* hydroxylated (0001) slab of wurtzite ZnO (bridging OH: 5.6 nm⁻²), Cl atom (bonded to O and Zn of the surface; accepting an H bond from O) of reacted Cl2 (split into Cl (on Zn) and Cl (on O and Zn)), surface concentration Γ = 0.92 nm⁻²: r²SCAN+rVV10 (remark: the slab has an unscreened polarization field; other products may be lower) d(Cl–O_surf) 1.69 Å, d(Cl–Zn_surf) 2.53 Å, H···A distance as acceptor A in O–H···A 2.52 Å, vertical position with respect to the top non-H surface atom prior to adsorption 0.9 Å